rhombohedral HfCoNiSi3 (R3m), P = 2 GPa by DFT-r2SCAN -> electronic density of states near the Fermi level (within about 0.2 eV) 0.313 states/eV per atom
rhombohedral Y4Ga2Al (R-3m), lattice fixed to that of Ca4Ga2Al by BEEF-vdW -> electronic density of states near the Fermi level (within about 0.2 eV) 0.984 states/eV per atom
tetragonal Fe8Ga (I4/mmm) by PBEsol+SOC -> electronic density of states near the Fermi level (within about 0.2 eV) 0.966 states/eV per atom, largest local spin magnetic moment μ_spin 2.390 μB, magnitude of the largest atomic orbital magnetic moment 0.066 μB
tetragonal Hf3ZrCN3 (P4/mmm) by HISS -> electronic density of states near the Fermi level (within about 0.2 eV) 0.222 states/eV per atom
tetragonal MgCoNi2C (P4/mmm) by DFT-r2SCAN -> electronic density of states near the Fermi level (within about 0.2 eV) 0.631 states/eV per atom, direction-averaged Drude plasma frequency 3.265 eV, in-plane Drude plasma frequency 2.970 eV, c-axis unscreened plasma energy 3.785 eV, direction-averaged ρλ 13.34 10⁻¹⁶ Ω m², basal-plane ρλ 17.07 10⁻¹⁶ Ω m²
trigonal Ag2Ga2STe3 (P3m1) by BEEF-vdW -> electronic density of states near the Fermi level (within about 0.2 eV) 0.757 states/eV per atom
rhombohedral AlGeS2 (R-3m) by OFR2 -> electronic density of states near the Fermi level (within about 0.2 eV) 0.205 states/eV per atom, mean Fermi speed 7.167 10⁵ m/s
tetragonal CdSnSe2 (P4/mmm) by DFT-r2SCAN -> electronic density of states near the Fermi level (within about 0.2 eV) 0.160 states/eV per atom, mean Fermi speed 7.803 10⁵ m/s